Computed values

* Pb₆SeTe₅ (#12): DFT-PBE (remark: doubtful) electron effective mass 0.13 m_0
* Nb₂O₅ (#55), under uniaxial strain of +0.5% in the [010] direction: DFT-r2SCAN (remark: doubtful) electron effective mass 1.06 m_0 [experiment: unstrained Nb2O5 (phase not stated): electron mass 3 m_e (density-of-states)]
* InGa₂P₃ (#44), at 1 gigapascals: DFT-PBEsol electron effective mass 0.09 m_0
* ordered W₀.₅Mo₀.₅S₂ (#187), under biaxial strain of +1% in the (0001) plane: r2SCAN+rVV10 electron effective mass 0.62 m_0
* RbKMg2F6 (Fm-3m): PW91 electron effective mass 0.49 m_0
* Tl₂TeCl₆ (#225), under uniaxial strain of -1% in the [001] direction: DFT-PBE electron effective mass 0.45 m_0
* matlockite-type LaOCl: PBEsol+D3(BJ) electron effective mass 0.86 m_0
* Al₂InGa₃As₆ (#157), under biaxial strain of -0.8% in the (0001) plane: PBE+D3(BJ) electron effective mass 0.05 m_0
* Sr₂ScS₃F (#107), at 4.5 gigapascals: DFT-PBE (remark: doubtful) electron effective mass 0.35 m_0
* ordered Ga₀.₅Sc₀.₂₅In₀.₂₅N (#10): DFT-PBEsol electron effective mass 0.28 m_0
* BaSrZrPbO6 (F-43m): DFT-PBE electron effective mass 0.38 m_0
* cubic perovskite BaTiO₃, under biaxial strain of +2% in the (001) plane: PBEsol+U electron effective mass 0.63 m_0 [experiment: unstrained BaTiO3 (P4mm): electron mass 6.5 m_e]
* CdSnGe2O7 (C2), -2% uniaxial strain along [100]: LAK electron effective mass 0.28 m_0
* PbSi₂N₄ (#11): DFT-PBEsol electron effective mass 0.41 m_0
* KScAg₄O₄ (#119): DFT-PBEsol electron effective mass 0.29 m_0
* K₅CuSe₃ (#189): MS2 electron effective mass 0.29 m_0